the gas-phase dissociation TaCl3Br2⁻ → TaCl2Br2⁻ + Cl; ωB97M-V//ωB97X-D3(BJ) (remark: not checked against measurements); dissociation energy at 0 K: 4.24 eV
gas-phase dissociation Ir(C5Me5)(CO)⁺ → Ir(C5Me5) + CO⁺; ωB97M-V//ωB97X-D3(BJ) (remark: not checked against measurements; a ground state's spin is unsure); dissociation energy at 0 K: 10.88 eV
the gas-phase dissociation SnCl2(CO)⁺ → SnCl2⁺ + CO; ωB97M-V//ωB97X-D3(BJ) (remark: not checked against measurements); dissociation energy at 0 K: 0.66 eV
gas-phase fragmentation [Fe(CO)3(OH2)]⁺ → [Fe(CO)3]⁺ + H2O; ωB97M-V//ωB97X-D3(BJ) (remark: not checked against measurements; a ground state's spin is unsure); dissociation energy at 0 K: 1.30 eV
gas-phase dissociation Pd(allyl)2⁺ → Pd(allyl) + allyl⁺; ωB97M-V//ωB97X-D3(BJ) (remark: not checked against measurements); dissociation energy at 0 K: 3.53 eV
the gas-phase dissociation AlH3(AsH3)⁺ → AlH3⁺ + AsH3; ωB97M-V//ωB97X-D3(BJ) (remark: not checked against measurements); dissociation energy at 0 K: 1.65 eV
PtCl3⁻(g) → PtCl2⁻(g) + Cl(g); ωB97M-V//ωB97X-D3(BJ) (remark: not checked against measurements); dissociation energy at 0 K: 2.48 eV
gas-phase fragmentation of the IrCl2⁻ anion to Cl⁻ and neutral IrCl; ωB97M-V//ωB97X-D3(BJ) (remark: not checked against measurements); dissociation energy at 0 K: 3.37 eV
gas-phase fragmentation of the loose ion–neutral complex NFBr⁻ to Br⁻ + NF; ωB97M-V//ωB97X-D3(BJ) (remark: not checked against measurements); dissociation energy at 0 K: 0.11 eV
WO(OH)⁻(g) → W(OH)⁻(g) + O(g); ωB97M-V//ωB97X-D3(BJ) (remark: not checked against measurements; a ground state's spin is unsure); dissociation energy at 0 K: 8.14 eV
the gas-phase dissociation HfF4(SMe2)⁺ (in loosely held pieces) → HfF4⁺ + Me2S; ωB97M-V//ωB97X-D3(BJ) (remark: not checked against measurements); dissociation energy at 0 K: 5.73 eV
gas-phase dissociation Cu(nacnac)(NH3)⁺ → Cu(NH3) + nacnac⁺ (rearranged), nacnac: N,N'-dimethyl-2,4-pentanediiminato; ωB97M-V//ωB97X-D3(BJ) (remark: not checked against measurements); dissociation energy at 0 K: 2.16 eV